| formula | case | theory | remark | energy required to move the bound H to an interstitial site 8.3 Å into the Si when the Fermi level lies at mid-gap of Si [eV] | binding energy relative to interstitial H at a depth of 8.3 Å in the Si (positive if bound) with the Fermi level at the Si conduction band minimum [eV] |
|---|---|---|---|---|---|
| P on Si's site with added H near the interface of SiO2 on Si(001) (model 3) | 7.7 Å into the Si from interface 1 | r²SCAN | one site in one model; the passivant doesn't stay bonded at the defect; not checked against measurements | 0.34 | 0.67 |